First-principles data

- Ba2HfBiO6 (space group R-3): rMS-RPBEl electronic density of states near the Fermi level (within about 0.2 eV) 0.242 states/eV per atom
- MnCo5Ga2 (space group I4/mmm), (110) plane strained biaxially by +1%: r2SCAN electronic density of states near the Fermi level (within about 0.2 eV) 0.333 states/eV per atom, degree of spin polarisation around E_F 17.62 %, maximum atom-resolved spin moment 3.317 μB
- HfZrZn2Ga4 (space group I4/mmm), (110) plane strained biaxially by +0.5%: rMS-RPBEl electronic density of states near the Fermi level (within about 0.2 eV) 0.265 states/eV per atom
- Ni3Cu5 (space group P4mm), [110] axis strained uniaxially by -1%: vdW-DF-cx electronic density of states near the Fermi level (within about 0.2 eV) 0.910 states/eV per atom
- YPd6Sb (space group P4/mmm): LDA electronic density of states near the Fermi level (within about 0.2 eV) 0.389 states/eV per atom
- SrAg2Si2 (space group I4/mmm), -2% biaxial strain in the (001) plane: PBEsol electronic density of states near the Fermi level (within about 0.2 eV) 0.281 states/eV per atom, strain energy E_s 6.380 meV per atom, average in-plane stress (tensile positive) -2.704 GPa
- MgMn2Rh3 (space group P4/mmm): r2SCAN+SOC electronic density of states near the Fermi level (within about 0.2 eV) 0.922 states/eV per atom, maximum atom-resolved spin moment 3.748 μB, magnitude of the largest atomic orbital magnetic moment 0.018 μB
- Ti3VC2N2 (space group R-3m), in the Ti3TaC2N2 lattice: PBEsol electronic density of states near the Fermi level (within about 0.2 eV) 0.436 states/eV per atom
- Hf2ZrTiN4 (space group C2/m), (100) plane strained biaxially by -1.5%: r2SCAN electronic density of states near the Fermi level (within about 0.2 eV) 0.349 states/eV per atom, strain energy E_s 8.210 meV per atom, average in-plane stress (tensile positive) -7.766 GPa
- CuSn2 (space group Fm-3m): HSE06 (remark: doubtful) electronic density of states near the Fermi level (within about 0.2 eV) 0.458 states/eV per atom, average electron speed at the Fermi level 11.77 10⁵ m/s
- SbSe (space group Imm2), (010) plane strained biaxially by -1.5%: LDA electronic density of states near the Fermi level (within about 0.2 eV) 0.082 states/eV per atom
- ReTiSe4 (space group Cmmm): r2SCAN+rVV10 electronic density of states near the Fermi level (within about 0.2 eV) 0.795 states/eV per atom
- Ti2Rh (space group I4/mmm), uniaxial [001] strain of +3%, laterally clamped: HSE06 electronic density of states near the Fermi level (within about 0.2 eV) 0.348 states/eV per atom, average electron speed at the Fermi level 5.318 10⁵ m/s, strain energy E_s 10.91 meV per atom, uniaxial stress (tension positive) 7.385 GPa
- MgSc2N (space group P63/mmc): LDA (VWN) electronic density of states near the Fermi level (within about 0.2 eV) 1.019 states/eV per atom
- MnCoPtAl (space group F-43m): OFR2 electronic density of states near the Fermi level (within about 0.2 eV) 0.209 states/eV per atom, average electron speed at the Fermi level 7.644 10⁵ m/s, degree of spin polarisation around E_F 98.55 %, maximum atom-resolved spin moment 3.452 μB
- HfTiNbSn (space group P4mm), (001) plane strained biaxially by +1.6%: r2SCAN+SOC electronic density of states near the Fermi level (within about 0.2 eV) 0.661 states/eV per atom, average electron speed at the Fermi level 3.696 10⁵ m/s, strain energy E_s 6.113 meV per atom, average in-plane stress (tensile positive) 3.078 GPa
- Sb2Au2Sn (space group P3m1): HSE06 electronic density of states near the Fermi level (within about 0.2 eV) 0.394 states/eV per atom
- CoAl6Ge2 (space group P-6), -4.5% uniaxial strain along [11-20]: M06-SX electronic density of states near the Fermi level (within about 0.2 eV) 0.240 states/eV per atom
- HfMnTe4 (space group P-3m1): vdW-DF-C09 electronic density of states near the Fermi level (within about 0.2 eV) 0.456 states/eV per atom, degree of spin polarisation around E_F 25.72 %, maximum atom-resolved spin moment 3.265 μB
- ZrRuMnAl (space group F-43m): TM electronic density of states near the Fermi level (within about 0.2 eV) 1.101 states/eV per atom, average electron speed at the Fermi level 1.593 10⁵ m/s, degree of spin polarisation around E_F -94.29 %, maximum atom-resolved spin moment 2.086 μB
- Co4AuSn5 (space group P4/mmm): MS-PBEl electronic density of states near the Fermi level (within about 0.2 eV) 0.536 states/eV per atom, degree of spin polarisation around E_F -8.57 %, maximum atom-resolved spin moment 1.059 μB
- CsCl-type VRu: PBEsol electronic density of states near the Fermi level (within about 0.2 eV) 1.609 states/eV per atom, average electron speed at the Fermi level 3.088 10⁵ m/s, polycrystalline shear modulus in the Voigt-Reuss-Hill approximation 84.91 GPa, E_VRH 231.0 GPa, C11 355.1 GPa, C12 236.0 GPa
- CoNi2Al3 (space group P4/mmm): OFR2 electronic density of states near the Fermi level (within about 0.2 eV) 0.472 states/eV per atom
- Zr2PdSi2 (space group Immm): PBEsol electronic density of states near the Fermi level (within about 0.2 eV) 0.629 states/eV per atom
- Ni8AgAu (space group P2/m): PBEsol electronic density of states near the Fermi level (within about 0.2 eV) 1.515 states/eV per atom, degree of spin polarisation around E_F -75.51 %, maximum atom-resolved spin moment 0.693 μB
- Cs2NaSmCl6 (space group Fm-3m), at 4 GPa: PBEsol electronic density of states near the Fermi level (within about 0.2 eV) 1.083 states/eV per atom, degree of spin polarisation around E_F 100 %, maximum atom-resolved spin moment 5.027 μB
- Ni3Sn2Sb (space group P4/mmm): r2SCAN (remark: doubtful) electronic density of states near the Fermi level (within about 0.2 eV) 0.393 states/eV per atom
- Ta3NbN4 (space group Imm2), +1% biaxial strain in the (010) plane: r2SCAN electronic density of states near the Fermi level (within about 0.2 eV) 0.034 states/eV per atom, strain energy E_s 5.397 meV per atom, average in-plane stress (tensile positive) 7.889 GPa
- CoNi4Cu3 (space group P2/m), +2% biaxial strain in the (001) plane, other dimensions held: WC electronic density of states near the Fermi level (within about 0.2 eV) 1.161 states/eV per atom, degree of spin polarisation around E_F -63.41 %, maximum atom-resolved spin moment 1.757 μB
- HfTaSiGe (space group P21/m): r2SCAN electronic density of states near the Fermi level (within about 0.2 eV) 0.398 states/eV per atom
- Ta2Nb2VN5 (space group P-6m2), (0001) plane strained biaxially by +1.5%: r2SCAN electronic density of states near the Fermi level (within about 0.2 eV) 0.071 states/eV per atom, strain energy E_s 11.09 meV per atom, average in-plane stress (tensile positive) 11.16 GPa
- Sr2Pt3ZnGe4 (space group P-4m2): optB88-vdW electronic density of states near the Fermi level (within about 0.2 eV) 0.466 states/eV per atom